Computed values

Calculations on vacancy-assisted Nb migration in dinickel silicide (Ni$_2$Si) (space group Pnma, orthorhombic) (on Ni's site, paired with a vacancy of Ni, axes b < a < c) with RPBE on r2SCAN geometries (remark: not checked against measurements; activation energies built on it missed their lab check) yield a migration barrier (along [010]) of 1.63 eV, a upper bound on the migration barrier (in all three dimensions) of 1.99 eV and a top of the highest hop in which the guest moves (above the lowest guest-vacancy pair) of 1.23 eV. Calculations on diffusion of the pair of substitutional S and a vacancy on Ni sites along the coincidence interface of NiAl(110) with two sheets of graphene (matched at 9:20 surface cells, rotated by 30°, graphene strained by 0.8% and -1.2%) with r2SCAN+rVV10 (remark: the same calculation in r2SCAN missed its lab check; an idealized interface; a path might leave an antisite behind) yield a migration barrier (along [1-10]) of 2.07 eV, a migration barrier in the easiest direction minus the bulk's of -0.92 eV and a migration barrier in the easiest direction minus the bulk's, plus the segregation energy of -3.85 eV. With r2SCAN meta-GGA, we obtain for vacancy-assisted Rh migration in niobium mononitride (NbN) (space group P$\bar{6}$m2, hexagonal) (on Nb's site, paired with a vacancy of Nb) (remark: not checked against measurements; activation energies built on it missed their lab check) a migration barrier (within the (001) plane) of 2.78 eV, a upper bound on the migration barrier (in all three dimensions) of 3.71 eV and a top of the highest hop in which the guest moves (above the lowest guest-vacancy pair) of 2.73 eV. With HSE06 hybrid DFT, we obtain for $\mathrm{Na_{i}}$ migration in zinc blende gallium(III) antimonide (space group F$\bar{4}$3m, cubic) (path: the lowest for long-range travel, charge +1) (remark: not checked against measurements) a migration barrier of 0.92 eV, a migration volume (positive if pressure raises the barrier) of 6.2 Å³, a slope of the migration barrier with tensile biaxial strain in the (001) plane of -24 meV/%, a slope of the migration barrier with tensile strain under uniaxial stress along [110] (minimum over orientations) of -33 meV/% and a slope of the migration barrier with tensile strain under uniaxial stress along [110] (maximum over orientations) of 10 meV/%. Calculations on diffusion of the interstitial O along the coincidence interface of Si-terminated NiSi2(111) with Ti-terminated TiN(111) (matched at 7:12 surface cells, rotated by 10.9°, TiN strained by -2.8% and -2.8%) with r2SCAN meta-GGA (remark: this method missed its lab check; an idealized interface) yield a migration barrier (along [-101]) of 1.30 eV, a migration barrier (along [1-21]) of 1.30 eV, a migration barrier in the easiest direction minus the bulk's of 0.34 eV and a migration barrier in the easiest direction minus the bulk's, plus the segregation energy of -1.67 eV. With r2SCAN meta-GGA, we obtain for $\mathrm{Mn_{i}}$ migration in ZB gallium(III) arsenide (path: the lowest for long-range travel, charge +1) a migration barrier of 0.31 eV. With RPBE on r2SCAN geometries, we obtain for W migration by the vacancy mechanism in RuAl (space group Pm-3m) (starting from W on Ru's site and a vacancy of Ru, whose lowest pair has W moved to Al's site) (remark: not checked against measurements; an upper bound; activation energies built on it missed their lab check) a migration barrier (in all three dimensions) of 2.49 eV and a top of the highest hop in which the guest moves (above the lowest guest-vacancy pair) of 2.22 eV. With DFT (PBEsol), we obtain for diffusion of the Ti vacancy along the coherent interface of C54 TiSi2(001) with O-terminated α-quartz SiO2(0001) (matched at 1:1 surface cells, rotated by 0.1°, SiO2 strained by -2.9% and -3.4%, with a the shortest axis and c the longest) (remark: the same calculation in r2SCAN missed its lab check; an idealized interface) a migration barrier (along [110]) of 2.53 eV, a migration barrier (in the plane, perpendicular to [110]) of 2.53 eV, a migration barrier in the easiest direction minus the bulk's of -1.32 eV and a migration barrier in the easiest direction minus the bulk's, plus the segregation energy of -3.19 eV. With PBEsol on r2SCAN geometries, we obtain for vacancy-assisted Mg migration in iridium monosilicide (IrSi) (space group Pnma, orthorhombic) (on Si's site, paired with a vacancy of Si, axes b < a < c) (remark: not checked against measurements; an upper bound; activation energies built on it missed their lab check) a migration barrier (along [010]) of 1.29 eV, a upper bound on the migration barrier (in all three dimensions) of 2.05 eV and a top of the highest hop in which the guest moves (above the lowest guest-vacancy pair) of 0.27 eV. Calculations on diffusion of the pair of substitutional Si and a vacancy on Al sites along the Σ5 (310)[001] symmetric tilt grain boundary in θ-CuAl2 with DFT (PBEsol) (remark: not checked against measurements) yield a migration barrier (along [001]) of 1.36 eV, a migration barrier (along [1-30]) of 1.81 eV, a migration barrier in the easiest direction minus the bulk's of 0.59 eV and a migration barrier in the easiest direction minus the bulk's, plus the segregation energy of -0.49 eV. Calculations on Re migration by the vacancy mechanism in RhAl (space group Pm-3m) (on Rh's site, paired with a vacancy of Rh) with RPBE on r2SCAN geometries (remark: not checked against measurements; activation energies built on it missed their lab check) yield a migration barrier (in all three dimensions) of 4.14 eV and a top of the highest hop in which the guest moves (above the lowest guest-vacancy pair) of 4.14 eV. With r2SCAN meta-GGA, we obtain for vacancy-assisted Ni migration in platinum dialuminide (PtAl$_2$) (space group Fm$\bar{3}$m, cubic) (on Al's site, paired with a vacancy of Al) (remark: not checked against measurements; activation energies built on it missed their lab check) a migration barrier (along [110]) of 1.26 eV, a upper bound on the migration barrier (in all three dimensions) of 1.30 eV and a top of the highest hop in which the guest moves (above the lowest guest-vacancy pair) of 1.26 eV. With r2SCAN meta-GGA, we obtain for vacancy-assisted Rh migration in titanium disilicide (TiSi$_2$) (space group Cmcm, orthorhombic) (on Si's site, paired with a vacancy of Si, axes a < c < b) (remark: not checked against measurements; activation energies built on it missed their lab check) a migration barrier (within the (010) plane) of 1.18 eV, a upper bound on the migration barrier (in all three dimensions) of 2.55 eV and a top of the highest hop in which the guest moves (above the lowest guest-vacancy pair) of 1.18 eV. Calculations on vacancy-assisted Rh migration in IrAl (space group Pm$\bar{3}$m, cubic) (on Ir's site, paired with a vacancy of Ir) with RPBE on r2SCAN geometries (remark: not checked against measurements; an upper bound; activation energies built on it missed their lab check) yield a migration barrier (in all three dimensions) of 4.44 eV and a top of the highest hop in which the guest moves (above the lowest guest-vacancy pair) of 4.23 eV. With PBEsol on r2SCAN geometries, we obtain for vacancy-assisted Y migration in metallic rhodium (Rh) (space group Fm$\bar{3}$m, cubic) (on Rh's site, paired with a vacancy of Rh) (remark: not checked against measurements) a migration barrier (in all three dimensions) of 1.98 eV, a top of the highest hop in which the guest moves (above the lowest guest-vacancy pair) of 0.41 eV and a solute-vacancy binding energy (positive if they attract) of 0.56 eV. With r2SCAN meta-GGA, we obtain for $\mathrm{Ti_{i}}$ migration in ditantalum carbide (Ta$_2$C) (space group P$\bar{3}$m1, trigonal) (remark: not checked against measurements; a lower, disordered structure isn't counted) a migration barrier (within the (001) plane) of 2.26 eV, a upper bound on the migration barrier (in all three dimensions) of 3.38 eV and a solution energy at the highest saddle (against bulk Ti) of 9.29 eV. With r2SCAN meta-GGA, we obtain for diffusion of the interstitial N along the coincidence interface of tetragonal WSi2(110) with Si-terminated 3C-SiC(111) (matched at 4:9 surface cells, rotated by 0.2°, SiC strained by -1.7% and -2.5%) (remark: this method missed its lab check; an idealized interface) a migration barrier (along [-111]) of 1.97 eV, a migration barrier (in the plane, perpendicular to [-111]) of 1.97 eV, a migration barrier in the easiest direction minus the bulk's of 1.08 eV and a migration barrier in the easiest direction minus the bulk's, plus the segregation energy of -3.08 eV. Calculations on $\mathrm{Cd_{i}}$ migration in Ti$_2$AlN (space group P6$_3$/mmc, hexagonal) with r2SCAN meta-GGA (remark: not checked against measurements) yield a migration barrier (within the (001) plane) of 0.29 eV, a upper bound on the migration barrier (in all three dimensions) of 11.12 eV and a solution energy at the highest saddle (against bulk Cd) of 3.36 eV. With PBEsol on r2SCAN geometries, we obtain for Ag migration by the interstitial mechanism in HfB2 (space group P6/mmm) (remark: not checked against measurements; a lower path may be missing) a migration barrier (within the (001) plane) of 3.83 eV, a upper bound on the migration barrier (in all three dimensions) of 4.07 eV and a migration barrier as a true interstitial, never resting on a host atom's site of 0.18 eV. Calculations on vacancy-assisted In migration in ScAl (space group Pm$\bar{3}$m, cubic) (on Al's site, paired with a vacancy of Al) with RPBE on r2SCAN geometries (remark: not checked against measurements; an upper bound; activation energies built on it missed their lab check) yield a migration barrier (in all three dimensions) of 2.38 eV and a top of the highest hop in which the guest moves (above the lowest guest-vacancy pair) of 2.22 eV. With optB86b-vdW on r2SCAN geometries, we obtain for vacancy-assisted Bi migration in tantalum monocarbide (TaC) (space group Fm$\bar{3}$m, cubic) (on C's site, paired with a vacancy of C) (remark: not checked against measurements; activation energies built on it missed their lab check) a migration barrier (in all three dimensions) of 4.02 eV and a top of the highest hop in which the guest moves (above the lowest guest-vacancy pair) of 3.77 eV. With optB86b-vdW on r2SCAN geometries, we obtain for $\mathrm{Cd_{i}}$ migration in molybdenum monophosphide (MoP) (space group P$\bar{6}$m2, hexagonal) (remark: not checked against measurements) a migration barrier (within the (001) plane) of 1.22 eV, a migration barrier (in all three dimensions) of 2.22 eV, a solution energy at the highest saddle (against bulk Cd) of 8.99 eV, an energy of the true interstitial above the lowest form, where it takes a host atom's site of 0.97 eV and a migration barrier as a true interstitial, never resting on a host atom's site of 1.25 eV. With DFT (PBEsol), we obtain for diffusion of the pair of substitutional Al and a vacancy on Si sites along the (103)[010] symmetric tilt grain boundary in C11b WSi2 (remark: not checked against measurements) a migration barrier (along [010]) of 1.58 eV, a migration barrier (along [-301]) of 2.31 eV, a migration barrier in the easiest direction minus the bulk's of 0.92 eV and a migration barrier in the easiest direction minus the bulk's, plus the segregation energy of -0.44 eV. With r2SCAN meta-GGA, we obtain for vacancy-assisted Sc migration in cobalt disilicide (CoSi$_2$) (space group Fm$\bar{3}$m, cubic) (starting from Sc on Co's site and a vacancy of Co, whose lowest pair has Sc moved to Si's site) (remark: not checked against measurements; activation energies built on it missed their lab check) a migration barrier (in all three dimensions) of 2.39 eV and a top of the highest hop in which the guest moves (above the lowest guest-vacancy pair) of 2.39 eV. Calculations on vacancy-assisted Fe migration in zirconium monocarbide (ZrC) (space group Fm$\bar{3}$m, cubic) (on C's site, paired with a vacancy of C) with r2SCAN meta-GGA (remark: not checked against measurements; activation energies built on it missed their lab check) yield a migration barrier (in all three dimensions) of 2.37 eV and a top of the highest hop in which the guest moves (above the lowest guest-vacancy pair) of 0.28 eV. With PBEsol on r2SCAN geometries, we obtain for vacancy-assisted Ca migration in ruthenium metal (Ru) (space group P6$_3$/mmc, hexagonal) (on Ru's site, paired with a vacancy of Ru) (remark: not checked against measurements) a migration barrier (in all three dimensions) of 2.40 eV and a solute-vacancy binding energy (positive if they attract) of 0.88 eV. Calculations on vacancy-assisted Co migration in moly disilicide (MoSi$_2$) (space group I4/mmm, tetragonal) (on Mo's site, paired with a vacancy of Mo) with optB86b-vdW on r2SCAN geometries (remark: not checked against measurements; an upper bound; a lower path may be missing; activation energies built on it missed their lab check) yield a migration barrier (within the (001) plane) of 5.73 eV, a upper bound on the migration barrier (in all three dimensions) of 6.05 eV and a top of the highest hop in which the guest moves (above the lowest guest-vacancy pair) of 3.24 eV. Calculations on $\mathrm{Cr_{i}}$ migration in ditungsten nitride (W$_2$N) (space group I4$_1$/amd, tetragonal) with r2SCAN meta-GGA (remark: not checked against measurements; the host's order may not be its lowest; the ideal crystal is unstable in this method) yield a migration barrier (in all three dimensions) of 1.17 eV and a solution energy at the highest saddle (against bulk Cr) of 6.65 eV. With r2SCAN meta-GGA, we obtain for interstitial vanadium diffusion in zinc blende SiGe (space group F$\bar{4}$3m, cubic) (an ordered alloy, path: the lowest for long-range travel, charge 0) (remark: a change of spin could lower the barrier; not checked against measurements) a migration barrier of 1.33 eV, a migration volume (positive if pressure raises the barrier) of 12.4 Å³, a slope of the migration barrier with tensile biaxial strain in the (001) plane (minimum over orientations) of -99 meV/%, a slope of the migration barrier with tensile biaxial strain in the (001) plane (maximum over orientations) of -69 meV/%, a slope of the migration barrier with tensile strain under uniaxial stress along [110] (minimum over orientations) of -64 meV/% and a slope of the migration barrier with tensile strain under uniaxial stress along [110] (maximum over orientations) of -8 meV/%. Calculations on Os migration by the vacancy mechanism in Ni3Si (space group Pm-3m) (on Ni's site, paired with a vacancy of Ni) with RPBE on r2SCAN geometries (remark: not checked against measurements; activation energies built on it missed their lab check) yield a migration barrier (in all three dimensions) of 1.28 eV and a top of the highest hop in which the guest moves (above the lowest guest-vacancy pair) of 1.28 eV. With r2SCAN meta-GGA, we obtain for $\mathrm{Zn_{i}}$ migration in Ti$_2$CN (space group I4$_1$/amd, tetragonal) (an ordered alloy) (remark: not checked against measurements) a migration barrier (along [100]) of 1.47 eV, a migration barrier (in all three dimensions) of 1.75 eV and a solution energy at the highest saddle (against bulk Zn) of 9.49 eV. Calculations on vacancy-assisted Ni migration in RuTi (space group Pm$\bar{3}$m, cubic) (on Ti's site, paired with a vacancy of Ti) with PBEsol on r2SCAN geometries (remark: not checked against measurements; an upper bound; activation energies built on it missed their lab check) yield a migration barrier (in all three dimensions) of 2.65 eV and a top of the highest hop in which the guest moves (above the lowest guest-vacancy pair) of 2.30 eV.